DFT (PBE) predicts that ZrSi3C4 in No. 156 has a density of 4.06 g/cm³, an E_hull (compound itself excluded from the hull) of 274 meV atom⁻¹ and a cohesive energy of 6.51 eV per atom.
DFT (r2SCAN) predicts that Mn2Th4Sb3N4 in I4/mmm has a calculated band gap of 0.0 eV.
DFT (r2SCAN) predicts that NeVOF2 in No. 99 has a magnetic moment per atom of 0.0 Bohr magnetons per atom.
hybrid DFT (HSE06) predicts that RbYO2 in No. 194 has a calculated band gap of 5.4 eV.
DFT (r2SCAN) gives YFe4Si2 in Pnnm a density of 6.14 g/cm³, an E_hull (compound itself excluded from the hull) of 31 meV atom⁻¹, a cohesive energy of 4.98 eV per atom and an electronic density of states at the Fermi level N(EF) of 0.42 per eV per atom.
r2SCAN+rVV10 gives HgSe6Br2 in No. 12 an E_f of -0.2 eV per atom.
DFT (r2SCAN) predicts that BaY2H7 in I4/mmm has a density of 4.24 g/cm³, an E_hull (compound itself excluded from the hull) of 35 meV atom⁻¹, a cohesive energy of 3.34 eV per atom and an electronic density of states at the Fermi level N(EF) of 0.15 per eV per atom.
DFT (r2SCAN) gives Li6NI2Cl in No. 87 an E_f of -1.1 eV per atom.
DFT (PBE) gives VOBr in No. 148 a site magnetic moment (max.) of 1.48 μB, a saturation magnetization of 0.36 T and a ferromagnetic stabilization energy relative to the lowest competing magnetic order of 26 meV per magnetic atom.
DFT (r2SCAN) predicts that Sr2NiMnO6 in R-3m (remark: the magnetic order is undecided) has a site magnetic moment (max.) of 2.39 μB, a saturation magnetization of 0.31 T and a ferromagnetic stabilization energy relative to the lowest competing magnetic order of 1 meV per magnetic atom.
r2SCAN+rVV10 predicts that FrRbI2 in No. 166 has a magnetic moment per atom of 0.0 Bohr magnetons per atom.
DFT (r2SCAN) gives Ti5Nb in No. 189 a volume of 17 Å^3/atom.